- anti-CdCl2-type caesium oxide, +2.4% biaxial strain parallel to (0001): PET-MAD-S 1.6 (machine-learned potential) (remark: doubtful: it relaxed to a cell whose proportions differ from the given one's by over 8%) strain energy per atom 2.106 meV atom⁻¹, average in-plane stress (tensile positive) 0.513 GPa
- cubic Laves phase Be₂Ta, at 9 GPa: r2SCAN average volume per atom 10.9 A^3/atom